Task: estimate the PBEsol on HSE06 geometries result for carbon substituting for oxygen complexed with silicon substituting for hafnium (C$_{O}$–Si$_{Hf}$) in m-HfO$_{2}$ (charge -1, spin 1/2, on the O site with 4 Hf at a mean 2.20 Å, about C1 symmetry, nucleus: O with 3 Hf at 2.06 to 2.11 Å, 2.56 Å from the atom with the most spin) (remark: this charge is never the stable one).
Answer: a$_{iso}$(¹⁷O) -27.4 MHz, anisotropic part b of the ¹⁷O hyperfine interaction (A∥ = a$_{iso}$ + 2b) -14.7 MHz, ¹⁷O quadrupole coupling constant 1.22 MHz and integrated spin magnetization in the atom's Voronoi volume 0.096 electrons

Q: What does r2SCAN on HSE06 geometries give for aluminum substituting for gallium complexed with iron substituting for gallium (Al$_{Ga}$–Fe$_{Ga}$) in beta-Ga$_{2}$O$_{3}$ (charge +1, spin 2, on the Ga site with 6 O at a mean 2.00 Å and the Ga site with 6 O at a mean 2.00 Å, about C1 symmetry, nucleus: O with 1 Fe at 1.89 Å and 3 Ga at 1.91 to 2.18 Å, 1.89 Å from the atom with the most spin) (remark: the ground state is unsure; in a test radical the isotropic part was over 25% off the all-electron value)?
A: The a$_{iso}$(¹⁷O) is -4.16 MHz and the anisotropic part b of the ¹⁷O hyperfine interaction (A∥ = a$_{iso}$ + 2b) is 2.65 MHz.

Task: estimate the HSE06 result for Hf on Al's site next to a vacancy of Al in θ-Al2O3 in C2/m (charge 0, spin 1, on the Al site with 4 O at a mean 1.77 Å and the Al site with 4 O at a mean 1.77 Å, about Cs symmetry, nucleus: O with 2 Al at 1.79 to 1.89 Å, with the most spin, mean of 2 alike) (remark: the ground state is unsure).
Answer: a$_{iso}$(¹⁷O) -26.3 MHz, anisotropic part b of the ¹⁷O hyperfine interaction (A∥ = a$_{iso}$ + 2b) -63.8 MHz, ¹⁷O quadrupole coupling constant -14.3 MHz, quadrupole asymmetry parameter 0.40, integrated spin magnetization in the atom's Voronoi volume 0.840 electrons and site-projected net spin of s character (PAW sphere) 0.013 electrons

Q: What does r2SCAN on HSE06 geometries give for scandium substituting for hafnium (Sc$_{Hf}$) in HfZrO$_{4}$ in Pc (polar orthorhombic phase, Hf and Zr in alternate (001) planes, charge +1, spin 1, about C1 symmetry, nucleus: O with 1 Sc at 2.15 Å, 1 Hf at 2.25 Å and 1 Zr at 2.27 Å, with the most spin, mean of 2 alike) (remark: a lower, rearranged state exists; in a test radical the isotropic part was over 25% off the all-electron value)?
A: The a$_{iso}$(¹⁷O) is -43.4 MHz and the anisotropic part b of the ¹⁷O hyperfine interaction (A∥ = a$_{iso}$ + 2b) is -53.8 MHz.

Task: estimate the DD-PBE0 on HSE06 geometries result for nickel substituting for tin (Ni$_{Sn}$) in rutile SnO$_{2}$ (charge -2, spin 1, about D2h symmetry, nucleus: O with 3 Sn at 2.04 to 2.09 Å, 4.69 Å from the atom with the most spin, mean of 2 alike).
Answer: a$_{iso}$(¹⁷O) -3.49 MHz, anisotropic part b of the ¹⁷O hyperfine interaction (A∥ = a$_{iso}$ + 2b) -0.36 MHz, ¹⁷O quadrupole coupling constant 6.37 MHz and integrated spin magnetization in the atom's Voronoi volume 0.004 electrons

Task: estimate the r2SCAN on HSE06 geometries result for Hf on Zr's site next to Ti on Zr's site in monoclinic ZrO2 in P21/c (charge -1, spin 1/2, about C1 symmetry, nucleus: O with 1 Ti at 2.03 Å and 2 Zr at 2.04 to 2.11 Å, 2.03 Å from the atom with the most spin) (remark: in a test radical the isotropic part was over 25% off the all-electron value).
Answer: a$_{iso}$(¹⁷O) 2.69 MHz and anisotropic part b of the ¹⁷O hyperfine interaction (A∥ = a$_{iso}$ + 2b) -1.62 MHz

Task: estimate the HSE06 result for arsenic substituting for silicon complexed with sulfur substituting for oxygen (As$_{Si}$–S$_{O}$) in α-quartz SiO$_{2}$ (charge 0, spin 1/2, about C1 symmetry, nucleus: O with 1 Si at 1.62 Å and 1 As at 1.75 Å, 3.03 Å from the atom with the most spin).
Answer: a$_{iso}$(¹⁷O) -17.6 MHz, anisotropic part b of the ¹⁷O hyperfine interaction (A∥ = a$_{iso}$ + 2b) -2.37 MHz, ¹⁷O quadrupole coupling constant -7.77 MHz, quadrupole asymmetry parameter 0.35, integrated spin magnetization in the atom's Voronoi volume 0.010 electrons and site-projected net spin of s character (PAW sphere) 0.002 electrons

Task: estimate the r2SCAN on HSE06 geometries result for gallium substituting for magnesium complexed with gallium substituting for magnesium (Ga$_{Mg}$–Ga$_{Mg}$) in rocksalt MgO (charge +1, spin 1/2, about C2v symmetry, nucleus: O with 2 Ga at 2.03 to 2.27 Å and 4 Mg at 2.05 to 2.21 Å, 2.27 Å from the atom with the most spin, mean of 2 alike) (remark: this charge is never the stable one; in a test radical the isotropic part was over 25% off the all-electron value).
Answer: a$_{iso}$(¹⁷O) -142 MHz and anisotropic part b of the ¹⁷O hyperfine interaction (A∥ = a$_{iso}$ + 2b) -10.2 MHz

Q: What does HSE06 give for Hf on Y's site next to Zr on Y's site in cubic Y2O3 in Ia-3 (charge +1, spin 1/2, on the Y site with 6 O at a mean 2.28 Å and the Y site with 6 O at a mean 2.28 Å, about C1 symmetry, nucleus: O with 1 Zr at 2.26 Å and 3 Y at 2.28 to 2.36 Å, 2.26 Å from the atom with the most spin)?
A: The a$_{iso}$(¹⁷O) is -13.0 MHz, the anisotropic part b of the ¹⁷O hyperfine interaction (A∥ = a$_{iso}$ + 2b) is -1.47 MHz, the ¹⁷O quadrupole coupling constant is -1.63 MHz, the quadrupole asymmetry parameter is 0.36, the integrated spin magnetization in the atom's Voronoi volume is 0.014 electrons and the site-projected net spin of s character (PAW sphere) is 0.001 electrons.

Task: estimate the PBEsol on HSE06 geometries result for lanthanum substituting for zirconium complexed with a hydrogen interstitial (La$_{Zr}$–H$_{i}$) in zircon-type ZrSiO$_{4}$ (charge +2, spin 1, about C1 symmetry, nucleus: O with 1 Si at 1.64 Å and 2 Zr at 2.15 to 2.79 Å, with the most spin) (remark: the defect's images may have set the spin's place).
Answer: a$_{iso}$(¹⁷O) -8.96 MHz, anisotropic part b of the ¹⁷O hyperfine interaction (A∥ = a$_{iso}$ + 2b) -34.0 MHz, ¹⁷O quadrupole coupling constant -6.81 MHz and integrated spin magnetization in the atom's Voronoi volume 0.431 electrons

Task: estimate the PBEsol on HSE06 geometries result for Ag on Zn's site next to Mg on Zn's site in wurtzite ZnO in P63mc (charge 0, spin 1/2, about C1 symmetry, nucleus: O with 3 Zn at 1.94 Å and 1 Ag at 2.29 Å, 2.29 Å from the atom with the most spin).
Answer: a$_{iso}$(¹⁷O) -11.2 MHz, anisotropic part b of the ¹⁷O hyperfine interaction (A∥ = a$_{iso}$ + 2b) -12.9 MHz, ¹⁷O quadrupole coupling constant 1.06 MHz and integrated spin magnetization in the atom's Voronoi volume 0.080 electrons

Q: What does DD-PBE0 on HSE06 geometries give for cobalt substituting for titanium (Co$_{Ti}$) in anatase TiO$_{2}$ (charge -1, spin 2, about Cs symmetry, nucleus: O with 2 Ti at 1.87 to 1.94 Å and 1 Co at 2.02 Å, 2.02 Å from the atom with the most spin)?
A: The a$_{iso}$(¹⁷O) is -16.3 MHz, the anisotropic part b of the ¹⁷O hyperfine interaction (A∥ = a$_{iso}$ + 2b) is -3.15 MHz, the ¹⁷O quadrupole coupling constant is -1.96 MHz and the integrated spin magnetization in the atom's Voronoi volume is 0.088 electrons.